| Formula | Case | Theory | Remark | Result |
|---|---|---|---|---|
| gas-phase reaction InCl2(NHiPr) → InHCl2 + HN=CMe2 | - | r2SCAN-D4//PBE0-D3(BJ) | not checked against measurements | enthalpy change of the reaction at 298 K 81.8 kJ mol⁻¹ |
| the gas-phase ligand exchange SiCl4 + BH3 → SiHCl3 + BH2Cl | - | PBE0-D3(BJ)//ωB97X-D3(BJ) | not checked against measurements | ΔH of reaction at 298 K -15.5 kJ mol⁻¹ |
| gas-phase reaction SiH2(CH3)2 → SiH2CH3 + CH3 | - | r2SCAN-D4//PBE0-D3(BJ) | not checked against measurements | molar reaction enthalpy at 298 K 347.4 kJ mol⁻¹ |
| gas-phase reaction La(NHtBu)3 → La(NH2)(NHtBu)2 + Me2C=CH2 | - | r2SCAN-D4//PBE0-D3(BJ) | not checked against measurements | enthalpy change of the reaction at 298 K 66.8 kJ mol⁻¹ |
| gas-phase reaction cyclo[CH(CH2CH3)CH2CH2CH2CH2] → cyclo[CH2CH2CH2CH2CH] + C2H5 | - | r2SCAN-D4//PBE0-D3(BJ) | - | molar reaction enthalpy at 298 K 309.5 kJ mol⁻¹ |
| the gas-phase oxidative addition CuCp + H2 → CuH2Cp | - | PBE0-D3(BJ)//ωB97X-D3(BJ) | the same calculation in ωB97M-V missed its lab check on transition metals' reaction enthalpies; a species has a lower, rearranged form; a species is a high-lying triplet, not what would really form | ΔH of reaction at 298 K 190.4 kJ mol⁻¹ |
| gas-phase reaction CH3CHO → CH3CO + H | - | optB88-vdW//PBE0-D3(BJ) | not checked against measurements | molar reaction enthalpy at 298 K 363.4 kJ mol⁻¹ |
| the gas-phase reaction SiCl3(CH2CH2CH3) + Si(O)(OSiH3)3 → SiCl3(CHCH2CH3) + Si(OH)(OSiH3)3 | second reactant: a molecular model of a non-bridging oxygen, which is an Si-O radical; surface modeled: silica | PBE0-D3(BJ)//ωB97X-D3(BJ) | not checked against measurements | ΔH of reaction at 298 K -98.9 kJ mol⁻¹ |
| gas-phase reaction Pt(MeCp)Me3 + NH3 → Pt(MeCp)Me2(NH2) + CH4 | - | ωB97M-V//PBE0-D3(BJ) | not checked against measurements | enthalpy change of the reaction at 298 K 23.1 kJ mol⁻¹; ΔG_rxn at 298 K and 1 bar 30 kJ mol⁻¹; ΔG_rxn at 500 K and 1 bar 33 kJ mol⁻¹; ΔG_rxn at 700 K and 1 bar 37 kJ mol⁻¹ |
| gas-phase reaction Ga(Me-amd)3 + H2O → Ga(OH)(Me-amd)2 + HMe-amd | Me-amd: N,N'-dimethylacetamidinato | ωB97M-V//PBE0-D3(BJ) | not checked against measurements | enthalpy change of the reaction at 298 K 1.5 kJ mol⁻¹; ΔG_rxn at 298 K and 1 bar -8 kJ mol⁻¹; ΔG_rxn at 500 K and 1 bar -19 kJ mol⁻¹; ΔG_rxn at 700 K and 1 bar -29 kJ mol⁻¹ |
| gas-phase reaction MoOBr → MoBr + O | - | r2SCAN-D4//PBE0-D3(BJ) | not checked against measurements | molar reaction enthalpy at 298 K 607.0 kJ mol⁻¹ |
| gas-phase reaction Al(CH3)2I → Al(CH2)I + CH4 | - | PBE0-D3(BJ) | not checked against measurements | molar reaction enthalpy at 298 K 286.6 kJ mol⁻¹; entropy change on reaction at a temperature of 298 K and a pressure of 1 bar 127 J/(mol K) |